Calculated properties

wurtzite AlN (P63mc), Si on Al's site next to Zn on Al's site, charge +1, C1 symmetry; PBEsol at r2SCAN's lattice; average Si–N bond length over 4 bonds to the defect Si 1.774 Å